compound	symmetry	case	functional	average sodium binding energy E_b [eV/atom]	average open-circuit voltage (OCV) for full sodium removal [V]	relative volume increase over the lattice with all sodium extracted [%]	energy above the convex hull of competing phases for the host emptied of all sodium [meV per atom]	theoretical gravimetric energy density (Na-ion cathode) [Wh/kg]
sodium cobalt diphosphate	C2/c, no. 15	element: Na	r2SCAN	4.06	4.06	17.7	61	781